amorphous indium gallium zinc oxide with an atomic ratio of In:Ga:Zn = 2:1:2, O atom (bonded to 1 In, 1 Ga and 2 Zn; 3.71 Å from the defect) at an O vacancy holding two H (charge +2; as one H on metal and a hydroxyl; the missing O was bonded to 2 In and 2 Zn; nearest metals In at 2.2 Å, In at 2.6 Å, Zn at 2.7 Å, Zn at 3.0 Å and In at 3.8 Å); DFT (r2SCAN) (remark: not checked against measurements; a learned potential made the glass; the structure isn't a minimum in HSE06; without the cell's charged background, about 0.2 eV higher per unit of positive charge; with the core hole its sign may differ); initial-state oxygen 1s core-electron binding energy minus its mean value in the film without defects: -0.12 eV; O 1s binding energy shift without final-state effects, relative to the same atom in the absence of the defect: 0.08 eV
O_i in a-InGaZnO4 (quench rate 3 K/ps), at a site where it rests at charge 0 as a peroxide ion, with O bonded to Ga at 2.04 Å, Zn at 2.13 Å, In at 2.27 Å, and O bonded to In at 2.16 Å, In at 2.20 Å, Fermi level at the conduction band minimum, against ½O2; hybrid DFT (HSE06) (remark: a learned potential made the glass; not checked against measurements, and a related check on crystals missed; one site in one model); formation energy in charge state -2: -0.86 eV
gas-phase dissociation Si(OMe)3(OtBu) → Si(OMe)3 + OtBu; PBE0-D3(BJ)//ωB97X-D3(BJ) (remark: not checked against measurements); 0 K bond dissociation energy: 5.14 eV
sandwich of non-crystalline SiO2 between molybdenum (110) slabs enriched in oxygen by 1.8 atoms per nm², O atom (bonded to 1 Si at 1.66 Å and 2 Mo at 2.11 to 2.29 Å; 1.7 Å into the amorphous SiO2 from the electrode's outer plane) in a stack; LAK ΔSCF on r2SCAN geometries (remark: atoms' shifts narrowly missed their lab check; one small model of the interface; the stack has a lower, rebuilt form; the oxide's binding energies are probably too high); XPS binding energy of O 1s with respect to the Fermi level, calibrated to a single experimental line: 530.39 eV
amorphous SiO2 film surface with an areal OH density of 4.1/nm², reaction C2F3O2* + H* → CF3COOH at a full inhibitor layer of CF3COOH (bound by CF3COOH + OH* → C2O2F3* + H2O; 3.4 per nm²), lateral cell area: 1.45 nm²; rev-vdW-DF2//r2SCAN+rVV10 (remark: r2SCAN+rVV10 missed its lab check on layers' densities and losses; one patch of a glass that a learned potential made; the slab has a lower form); ΔE_rxn (separated products): 1.15 eV
cubic scandium trialuminide (Al3Sc) (Pm-3m), free-standing [100] NW (diameter 0.65 nm), Al6Sc2 per period, 8 atoms in total; PBEsol on rescaled r2SCAN geometries (remark: not checked against measurements); excess energy with respect to bulk at 0 K: 1.167 eV per atom; excess energy normalized by the nominal surface area at 0 K: 1.80 J m⁻²
HfCp2Me2 adsorbed on hydroxylated monoclinic HfO2(-111), with 2.3 terminal OH and 2.3 bridging OH per nm², coverage 0.76 per nm², intact; RPBE-D3//r2SCAN+rVV10 (remark: not checked against measurements); binding energy to the surface (negative if bound): -1.03 eV
NiAs-type SnCu; PBEsol + Boltzmann transport with electron-phonon scattering (remark: the same calculation in r2SCAN missed its lab check); electrical resistivity due to phonon scattering at 295 K, current along a: 4.91 μΩ·cm; ρ_ph along the c axis at 295 K: 6.58 μΩ·cm; phonon-limited resistivity 3/Tr(σ) at 295 K: 5.36 μΩ·cm; electron mean free path at 295 K, ρλ/ρ_ph: 16.6 nm
wurtzite-type ZnO with magnesium substituted on 33.3% of the cation sites, single-domain (0001) epitaxial film, 0% biaxial strain, alloy modeled by one Zn32Mg16O48 SQS; DFT-PBEsol (remark: not checked against measurements); C11: 197 GPa; C12: 115 GPa; C13: 102 GPa; C33: 190 GPa; C44: 40 GPa
amorphous indium gallium zinc oxide with an atomic ratio of In:Ga:Zn = 2:3:1, Ga atom (bonded to 4 O; 2.89 Å from the defect) at an O vacancy holding one H (charge +1; as H on metal; the missing O was bonded to 1 In and 2 Ga; nearest metals Ga at 1.8 Å, In at 2.2 Å, Ga at 2.9 Å, Ga at 3.4 Å and Ga at 3.6 Å); HSE06 on r2SCAN geometries (remark: such values missed their lab check; a learned potential made the glass; includes a lasting rearrangement of the glass); ⁷¹Ga quadrupole coupling C_Q (eQV_zz/h): -14.7 MHz
Co(PF3)3* dissociation to Co(PF3)2* + PF3* on CoSi2(111)-Si; RPBE//rev-vdW-DF2 (remark: no saddle, as the path falls straight to the products); E_max(proposed path) − E(adsorbed reactant): 0.50 eV
gas-phase dissociative electron attachment e⁻ + GeH3(NHtBu) → GeH2(NHtBu)⁻ + H; PBE0-D3(BJ)//ωB97X-D3(BJ) (remark: not checked against measurements); minimum energy thermochemically required for the reaction at 0 K: 1.84 eV
InAs (F-43m) with Cd on 3.7% of the In sites (6.6×10²⁰ cm⁻³), periodic array of neutral dopants, at the undoped r2SCAN+rVV10 lattice, no spin-orbit coupling; LAK on r2SCAN geometries (remark: not checked against measurements); Fermi level depth below the valence band maximum (undoped host, rigid-band approximation, same hole concentration): 0.196 eV; DOS at the Fermi level in the rigid-band approximation (undoped host, same hole density): 5.2e+21 per eV per cm³
gaseous Ru(CO)4(N2)⁺, doublet, cation of: tetracarbonyl(dinitrogen)ruthenium; ωB97X-D3(BJ); Hirshfeld charge on Ru: 0.34 e; Hirshfeld charge q(CO) of each carbonyl ligand: 0.13 e; Hirshfeld charge on the dinitrogen ligand: 0.14 e; Hirshfeld N_α − N_β for the Ru atom: 0.85; spin population per CO ligand (Hirshfeld): 0.03; Hirshfeld spin population on the dinitrogen ligand: 0.04
the 180° domain wall on (10-10) in wurtzite MgS, the zigzag inversion boundary IDB*; r2SCAN+rVV10; ⟨d(Mg)⟩ in the domain interior: 2.445 Å; avg. Mg bond length, DW region: 2.442 Å; ⟨d(Mg)⟩, saddle point of wall motion: 2.429 Å
bixbyite indium oxide (Ia-3), Ca-on-In substitution, charge 0, spin 1/2, on the In site with 6 O at a mean 2.18 Å, about C1 symmetry, nucleus: O with 4 In at 2.12 to 2.25 Å, 2.71 Å from the atom with the most spin; hybrid DFT (HSE06) (remark: a lower, rearranged state exists); ¹⁷O principal hyperfine coupling constant (smallest in magnitude): 7.64 MHz; intermediate-magnitude principal value of the ¹⁷O hyperfine tensor: 8.12 MHz; ¹⁷O HFC principal value A_ii (greatest in magnitude): -40.0 MHz; A_iso^core(¹⁷O): 13.7 MHz
gas-phase dissociative ionization e⁻ + Si(nPr)Cl2 → Si(nPr)Cl + Cl⁺ + 2 e⁻; ωB97M-V//ωB97X-D3(BJ) (remark: not checked against measurements); minimum energy thermochemically required for the reaction at 0 K: 16.28 eV
perovskite-phase BaCeO3, Pnma (No. 62), unstressed, pseudo-cubic axes ordered a ≤ b ≤ c; r2SCAN+rVV10; unit cell parameter a: 4.386 Å; lattice constant b: 4.402 Å; c: 4.402 Å; volume per f.u.: 85.01 Å³
α-Si3N4 (P31c), Zr on Si's site, on the 6c site with 4 N neighbours at a mean 1.74 Å; hybrid DFT (HSE06) (remark: a further charge may be stable; the carriers may be the host's own; a charge may not be stable); lowest stable charge state: -4 e
SiI3CH2CHCH2/RhSi(011) (MnP-type, Si-terminated, axes b < a < c); rev-vdW-DF2 (remark: this method missed its lab check on binding energies); harmonic Gibbs free energy of adsorption at 10 Pa and 200 °C: 0.11 eV; harmonic Gibbs free energy of adsorption at 10 Pa and 300 °C: 0.44 eV; harmonic Gibbs free energy of adsorption at 10 Pa and 400 °C: 0.76 eV
the gas-phase ion-pair formation e⁻ + WH2Cl → WH2⁺ (rearranged) + Cl⁻ + e⁻; PBE0-D3(BJ)//ωB97X-D3(BJ) (remark: not checked against measurements); minimum energy thermochemically required for the reaction at 0 K: 9.24 eV
Si in place of one W atom 3.1 Å below the Si-terminated tetragonal WSi2(112) surface, silicon relaxes away from the ideal site; rev-vdW-DF2 (remark: a host atom moved far off its site); Si height above the topmost atoms of the clean surface: -1.65 Å; Si offset from the lattice site: 1.48 Å; distance of the silicon atom from the nearest neighboring silicon atom: 2.41 Å; nearest-neighbor Si–W distance: 2.52 Å; partial charge on Si from Bader analysis: -0.08 e; maximum atomic displacement d_max in the host: 1.44 Å
bare Ru(0001), reaction Ru(chd)(CO)3 → C9H7O3Ru* + H* (by C-H scission; Ru(chd)(CO)3 = tricarbonyl(1,3-cyclohexadiene)ruthenium) at a full inhibitor layer of butanal (bound by butanal → C4H7O* + ½ H2; 3.8 per nm²), less one molecule per cell,, 1.57 nm² cell, gas at 10 Pa; transition-state theory on r2SCAN+rVV10 (remark: not checked against measurements; an unconfirmed saddle; assumes that the H is carried off; the inhibitors move aside, over an unknown barrier; with estimated vibrations); log10 of the net rate per site in s⁻¹ at 150 °C, ignoring competing reactions: 0.2; log10 of the net rate per site in s⁻¹ at 250 °C, ignoring competing reactions: -0.6; log10 of the net rate per site in s⁻¹ at 350 °C, ignoring competing reactions: -1.1
hexagonal gallium nitride (GaN) (P6_3mc), WZ, [0001] compression, other σ_ij = 0; DFT-PBEsol; compressive true stress σ_true at 0.8% compressive strain: 2.78 GPa; compressive true stress σ_true at 2% compressive strain: 6.90 GPa; compressive true stress σ_true at 4% compressive strain: 13.6 GPa; compressive true stress σ_true at 6% compressive strain: 19.6 GPa; compressive true stress σ_true at 8% compressive strain: 25.0 GPa; compressive true stress σ_true at 10% compressive strain: 29.1 GPa
tetragonal Hf5Si4 (P4_12_12); rev-vdW-DF2; E_f: -0.79 eV per atom
cubic zinc-blende AlN with 8.33% of the cations substituted by Ca and 8.33% by Hf, zero pressure, one Al40Ca4Hf4N48 SQS; r2SCAN+rVV10; average Bader charge of Al: 2.48 e; average Bader charge of Hf: 2.29 e; average Bader charge of Ca: 1.43 e; average Bader charge of N: -2.38 e
[Sn(H2O)5]²⁺ + CH2N5⁻ = [Sn(CH3N5)(OH)(H2O)2]⁺ + 2 H2O (aqueous), ligand, in any protonation state: 5-aminotetrazolate; PBE0-D3(BJ)/SMD//B3LYP-D4 with no outer waters (remark: the same calculation in ωB97M-V/SMD missed its lab check; the method's mean absolute error on like measurements is 8.8 log units); binding constant expressed as log10 K at 25 °C: 12.6
single ruthenium adatom at an A-type step, with its square microfacet, on Ir(111); transition-state theory on PBEsol with r2SCAN+rVV10's prefactor (remark: the same calculation in r2SCAN+rVV10 missed its lab check on barriers; functionals disagree on its spin; the prefactor is assumed, and may be tenfold off); Γ_ex per path for step descent at 25 °C: 99 s⁻¹; Γ_ex per path for step descent at 100 °C: 12000 s⁻¹; Γ_ex per path for step descent at 250 °C: 2.9e+06 s⁻¹; Γ_ex per path for step descent at 400 °C: 6e+07 s⁻¹
Al3O3N in non-crystalline form, one H2O molecule, at rest in the lowest-energy site of one cell, centered 1.6 Å from the nearest atom of the pristine glass, shortest contact H–O 1.52 Å; r2SCAN+rVV10 (remark: a learned potential made the glass; bonds of the glass change; for the intact gas, which may also react with the glass); 7th highest harmonic frequency from the guest-only partial Hessian: 500 cm^-1; 8th highest harmonic frequency from the guest-only partial Hessian: 370 cm^-1; 9th highest harmonic frequency from the guest-only partial Hessian: 260 cm^-1
NMe3 adsorbed on bare RuAl(110), not dissociated, surface concentration 1.00E14 cm-2; vdW-DF2 (remark: the same calculation in r2SCAN+rVV10 missed its lab check); binding energy to the surface (negative if bound): -0.80 eV
the gas-phase dissociative electron attachment e⁻ + CaMe → Ca + CH3⁻; ωB97M-V//ωB97X-D3(BJ) (remark: not checked against measurements); minimum energy thermochemically required for the reaction at 0 K: 1.34 eV
Si(OH)3–OSiH3 + H2O (aqueous Si–O cleavage assisted by H3PO4, SiO2 cluster model), 3 additional explicit H₂O, etchant at 1 mol L⁻¹, alternative pathway (associative) rather than the lowest found; ωB97M-V/C-PCM//B3LYP-D4 (remark: this method missed its lab check); Gibbs free energy of activation ΔG‡ at 25 °C for the greatest climb from the reactants or any previously reached minimum: 87.1 kJ mol⁻¹